{"formula": "rhombohedral TaZrC2", "sg": "R-3m, rhombohedral", "xc": "MS2", "N(E) within ~0.2 eV of EF [states/eV per atom]": 0.275, "mean carrier speed at the Fermi energy [10⁵ m/s]": 7.512}
{"formula": "rhombohedral FeMgO3", "sg": "R-3, rhombohedral", "case": "+1% uniaxial strain along [0001]", "xc": "GGA-PBEsol", "magnetization M [μB per atom]": 0.40}
{"formula": "SnGeO4", "sg": "P21/c", "case": "+3% biaxial strain in the (001) plane, other dimensions held", "xc": "GGA-PBE", "remark": "doubtful: the gap is so narrow that the bands may be inverted", "me* [mₑ]": 0.15}
{"formula": "BiMn3F12", "sg": "Im-3m", "xc": "PBE+U", "magnetization M [μB per atom]": 0.75}
{"formula": "rhombohedral ordered Sc0.5In0.5N", "sg": "R-3m, rhombohedral", "case": "+2% biaxial strain in the (10-10) plane", "xc": "GGA-PBEsol", "ΔE vs. the undeformed cell [meV/atom]": 11.34, "average in-plane stress (σxx + σyy)/2 (tensile > 0) [GPa]": 7.310}
{"formula": "orthorhombic Ni3Pd2RuFe2", "sg": "Pmm2, orthorhombic", "case": "+1.5% biaxial strain in the (010) plane", "xc": "GGA-PBEsol", "N(E) within ~0.2 eV of EF [states/eV per atom]": 1.072, "spin polarisation in the vicinity of the Fermi level [%]": -12.80, "largest on-site spin moment [μB]": 3.110}
{"formula": "Ba2InTaO6", "sg": "P4/mmm", "case": "-1.5% biaxial strain in the (110) plane", "xc": "GGA-PBEsol", "remark": "doubtful", "me* [mₑ]": 0.44}
{"formula": "rhombohedral ordered In0.6Ga0.2Al0.2N", "sg": "R3m, rhombohedral", "xc": "GGA-PBEsol", "remark": "doubtful: the gap is so narrow that the bands may be inverted", "mh* (harmonic average over directions) [mₑ]": 0.124}